Simulation summary

r2SCAN gives Ge4 La1 Y1 in P6/mmm (1/1 superlattice) a volume per atom of 22.7 A^3/atom.
r2SCAN predicts that a freestanding sheet of Fe1 I2 (2L, parallel orientation, I eclipsing I) has a work function of 4.98 eV.
HSE06 gives a freestanding sheet of Co1 I2 (parallel-stacked bilayer with I directly above non-interfacial I) a calculated E_gap of 0.00 eV.
PBEsol gives H2 K1 Na1 O2 in Pm a formation energy per atom of -1.33 eV atom⁻¹.